zeta-Nb2O5, substitutional Ba impurity at the Nb site by r2SCAN with HSE06 band edges (remark: such peaks were too low in GaN) → PL peak position for radiative electron capture by the 0 charge state 1.14 eV
monoclinic ordered In0.125Al0.875N (Cm), substitutional B impurity at the In site, atomically ordered alloy by r2SCAN with HSE06 band edges + a polaron self-interaction correction (remark: such peaks were too low in GaN) → PL peak position for radiative electron capture by the +1 charge state 2.45 eV
monoclinic Al7BN8 (Cm), substitutional K impurity at the Al site, atomically ordered alloy, substitution at the 4b Wyckoff site, 4 neighbouring N atoms, average site–N distance 1.90 Å by r2SCAN with HSE06 band edges + a polaron self-interaction correction (remark: a lower state may be missing; such peaks were too low in GaN) → PL peak position for radiative electron capture by the -1 charge state 1.90 eV
HfSiO4 (I41/amd), Ag on Hf's site by r2SCAN with HSE06 band edges (remark: such peaks were too low in GaN) → emission maximum assuming radiative hole capture by a center of charge -3 3.15 eV
cubic ordered In0.25Al0.75P (P-43m), substitutional Co impurity at the In site, atomically ordered alloy by r2SCAN with HSE06 band edges (remark: such peaks were too low in GaN; this method missed its lab check on levels) → PL peak position for radiative electron capture by the 0 charge state 1.49 eV
monoclinic ordered Ga0.125Al0.875N (Cm), substitutional Mn impurity at the Al site, atomically ordered alloy, substitution at the 4b Wyckoff site, 4 neighbouring N atoms, average site–N distance 1.89 Å by r2SCAN with HSE06 band edges (remark: such peaks were too low in GaN; this method missed its lab check on levels) → emission maximum assuming radiative hole capture by a center of charge -1 1.97 eV
bixbyite La2O3, substitutional Pt impurity at the La site, at the 24d position, 6 × O at ⟨d⟩ = 2.45 Å by r2SCAN with HSE06 band edges (remark: such peaks were too low in GaN) → emission maximum assuming radiative hole capture by a center of charge -3 1.83 eV
stibnite Sb2S3, substitutional Si impurity at the Sb site, substitutional on Wyckoff letter c (multiplicity 4), sulfur coordination number 5, mean neighbour distance 2.70 Å by r2SCAN+rVV10 with HSE06 band edges (remark: such peaks were too low in GaN; this method missed its lab check on levels) → emission maximum assuming radiative hole capture by a center of charge -1 0.56 eV
alpha-quartz GeO2 (P3121), interstitial Au by r2SCAN with HSE06 band edges (remark: a lower state may be missing; such peaks were too low in GaN) → emission maximum assuming radiative hole capture by a center of charge -1 2.82 eV
YAG (Y3Al5O12) (Ia-3d), interstitial Au by r2SCAN with HSE06 band edges (remark: a lower state may be missing; an unsure finite-size correction; such peaks were too low in GaN) → PL peak position for radiative electron capture by the +3 charge state 2.70 eV
cristobalite-like GeSe2 (I-42d), substitutional Ru impurity at the Ge site by r2SCAN+rVV10 with HSE06 band edges (remark: a lower state may be missing; such peaks were too low in GaN) → emission maximum assuming radiative hole capture by a center of charge -1 1.20 eV
ordered Hf0.5Zr0.5O2 (Cmmm), substitutional Cu impurity at the Hf site by r2SCAN with HSE06 band edges (remark: such peaks were too low in GaN; this method missed its lab check on levels) → PL peak position for radiative electron capture by the -1 charge state 2.56 eV
tetragonal ordered In0.5Al0.5P (P-4m2), Cr interstitial by r2SCAN with HSE06 band edges (remark: a lower state may be missing; a charge may not be stable; such peaks were too low in GaN) → PL peak position for radiative electron capture by the +2 charge state 1.81 eV
cubic ordered AlSb0.125As0.875 (F-43m), substitutional I impurity at the Sb site, atomically ordered alloy by r2SCAN with HSE06 band edges (remark: such peaks were too low in GaN) → emission maximum assuming radiative hole capture by a center of charge 0 1.04 eV
triclinic ordered GeSe0.25S0.75 (P-1), substitutional Mo impurity at the Ge site, ordered compound, not a random alloy, Wyckoff site 2i, 3 × S at d_avg = 2.44 Å by r2SCAN+rVV10 with HSE06 band edges (remark: such peaks were too low in GaN) → PL peak position for radiative electron capture by the +1 charge state 0.65 eV
orthorhombic ordered Mg0.5Zn0.5O (Pmc2_1), substitutional Ni impurity at the Mg site, atomically ordered alloy by r2SCAN with HSE06 band edges (remark: such peaks were too low in GaN; this method missed its lab check on levels) → PL peak position for radiative electron capture by the +1 charge state 1.12 eV
2H-MoSe2 (P63/mmc), Bi on Mo's site by r2SCAN+rVV10 with HSE06 band edges (remark: not converged with the cell's size; such peaks were too low in GaN; this method missed its lab check on levels) → PL peak position for radiative electron capture by the 0 charge state 0.86 eV
MgZnSe2 (P-4m2), Zr on Mg's site, an ordered alloy by r2SCAN+rVV10 with HSE06 band edges (remark: such peaks were too low in GaN) → emission maximum assuming radiative hole capture by a center of charge +1 1.24 eV
monoclinic BiSbTe3 (P2/m), Ru interstitial, atomically ordered alloy by r2SCAN+rVV10 with HSE06 band edges (remark: an unsure finite-size correction; a lower state may be missing; such peaks were too low in GaN; this method missed its lab check on levels) → PL peak position for radiative electron capture by the -1 charge state 0.20 eV
cubic ordered Mg0.25Zn0.75Se (P-43m), Al interstitial, atomically ordered alloy by r2SCAN with HSE06 band edges (remark: a lower state may be missing; the guest may have taken a host atom's site; such peaks were too low in GaN) → PL peak position for radiative electron capture by the +2 charge state 0.79 eV
zinc-blende Ge0.5Si0.5, substitutional K impurity at the Ge site by r2SCAN with HSE06 band edges (remark: not converged with the cell's size; such peaks were too low in GaN) → emission maximum assuming radiative hole capture by a center of charge -1 0.64 eV
cubic ordered AlSb0.75As0.25 (P-43m), substitutional Cr impurity at the Al site, atomically ordered alloy by r2SCAN+rVV10 with HSE06 band edges (remark: such peaks were too low in GaN; this method missed its lab check on levels) → emission maximum assuming radiative hole capture by a center of charge -1 0.87 eV
Ga3AlP4 (P-43m), interstitial Mn, an ordered alloy by r2SCAN with HSE06 band edges (remark: a lower state may be missing; such peaks were too low in GaN) → emission maximum assuming radiative hole capture by a center of charge +1 1.03 eV
cubic ordered ZnSe0.25S0.75 (P-43m), substitutional Sn impurity at the Se site, atomically ordered alloy by r2SCAN with HSE06 band edges (remark: such peaks were too low in GaN) → PL peak position for radiative electron capture by the +1 charge state 1.17 eV
Si2CN4 (Aea2), vanadium (V, which isn't a vacancy) on C's site by r2SCAN with HSE06 band edges (remark: such peaks were too low in GaN; this method missed its lab check on levels) → PL peak position for radiative electron capture by the +1 charge state 2.42 eV
rhombohedral Bi2Te3 (R-3m), Si interstitial by r2SCAN+rVV10 with HSE06 band edges (remark: a lower state may be missing; such peaks were too low in GaN; this method missed its lab check on levels) → emission maximum assuming radiative hole capture by a center of charge +3 0.28 eV
cubic ordered Mg0.125Zn0.875Se (F-43m), Mn interstitial, atomically ordered alloy by r2SCAN with HSE06 band edges (remark: a lower state may be missing; such peaks were too low in GaN) → emission maximum assuming radiative hole capture by a center of charge +1 0.97 eV
MgAl2O4 spinel (Fd-3m), substitutional Gd impurity at the Al site by r2SCAN with HSE06 band edges + a polaron self-interaction correction (remark: such peaks were too low in GaN) → PL peak position for radiative electron capture by the +1 charge state 5.40 eV
2H-MoTe2 (P63/mmc), Br on Te's site by r2SCAN+rVV10 with HSE06 band edges (remark: such peaks were too low in GaN; this method missed its lab check on levels) → emission maximum assuming radiative hole capture by a center of charge 0 0.89 eV
cubic ordered Mg0.75Cd0.25Te (P-43m), Mo interstitial, atomically ordered alloy by r2SCAN+rVV10 with HSE06 band edges (remark: a lower state may be missing; such peaks were too low in GaN) → PL peak position for radiative electron capture by the +2 charge state 1.13 eV